DFT results

| formula | space group | system | functional | calculated E_gap [eV] |
|---|---|---|---|---|
| Ra2SH2 | I4/mmm | - | PBEsol | 2.06 |
| C20H8N2S4 | P21/c | at p = 0.5 GPa | LDA | 1.93 |